Computed values

[optB88-vdW//rev-vdW-DF2] the reaction HCO* → CO* + H* on Sc/Si-terminated ScSi(010) (axes c < a < b) (remark: not checked against measurements; the program warned about an electronic state): reaction energy relative to isolated adsorbed species, without coadsorbate interactions = 0.00 eV